Calculations on Hg2CdTe3 in Cc, monoclinic with r²SCAN yield a ΔE for the lowest-energy site swap of two unlike atoms of -0.01 eV.
Calculations on Ag8Cd3HfGe4Te12Se4 in Cm, monoclinic with HSE06 yield a computed bandgap of 0.00 eV.